DFT results

r2SCAN+rVV10 predicts that LiSn4Te7 (space group P-3m1) has a K0 of 32 GPa. r²SCAN gives double perovskite Sr2CaWO6 (space group P21/c) a K0 of 127 GPa. r²SCAN gives Ti3VMo (space group P21/m) a K0 of 128 GPa. r2SCAN+rVV10 predicts that Sc5Si2Te (space group I4/mcm) has a K0 of 85 GPa. r2SCAN+rVV10 gives Rb3Ag3P2 (space group R-3m) a K0 of 28 GPa. r2SCAN+U gives ScV2O6 (space group P21/c) a K0 of 148 GPa. r²SCAN gives MoTc (space group Pm-3m) a K0 of 296 GPa. GGA-PBEsol gives Ti2V (space group I4/mmm) a K0 of 131 GPa. r²SCAN predicts that TbFe2Al10 (space group Cmcm) has a K0 of 103 GPa. r2SCAN+rVV10 gives Ca2YSe3 (space group P-3m1) a K0 of 64 GPa. r2SCAN+rVV10 predicts that AgCd2AlSe2S2 (space group Cm) has a K0 of 53 GPa. r²SCAN predicts that Hf2MoGe2 (space group P4/mbm) has a K0 of 172 GPa. r2SCAN+U gives descloizite (PbZnVO4(OH)) a K0 of 87 GPa. r²SCAN predicts that C16 Zr2Ni (space group I4/mcm) has a K0 of 123 GPa. As measured, it has a bulk modulus of 119 GPa (CuAl2 type (C16), extrapolated to 0 K). r²SCAN predicts that Zr8C5 (space group R-3m) (no spin) has a K0 of 159 GPa. r2SCAN+rVV10 predicts that Li2GaBS4 (space group I-4) has a K0 of 61 GPa. r²SCAN gives NbIr2 (space group I41/amd) a K0 of 309 GPa. r²SCAN gives BiZn2VO6 (space group P-1) a K0 of 83 GPa. r²SCAN gives Tc2Si (space group I4/mmm) a K0 of 298 GPa. r²SCAN predicts that Sr3Cu4As4 (space group P-3m1) has a K0 of 67 GPa. r²SCAN gives SrAgAs (space group P63/mmc) a K0 of 55 GPa. r²SCAN predicts that Sc2Mo (space group P4/nmm) has a K0 of 81 GPa. r²SCAN gives Ti5Te4 (space group I4/m) (no spin) a K0 of 70 GPa. r2SCAN+rVV10 gives ZnSc2O4 (space group Fd-3m) a K0 of 169 GPa. r²SCAN predicts that Zn2(BO3)(OH) (space group P21) has a K0 of 29 GPa. r²SCAN gives Ti5Re4Cu (space group P4/mmm) a K0 of 207 GPa. r²SCAN gives Zr2TaGe2 (space group P4/mbm) a K0 of 156 GPa. r²SCAN predicts that GaCr4Te8 (space group F-43m) has a K0 of 40 GPa. r²SCAN predicts that AuAsO4 (space group C2/c) has a K0 of 28 GPa. r²SCAN gives Na6MnCl8 (space group Fm-3m) a K0 of 24 GPa. r²SCAN gives Sr2Zn3O5 (space group Immm) a K0 of 124 GPa. r²SCAN predicts that Mn4FeGe (space group C2/m) has a K0 of 92 GPa.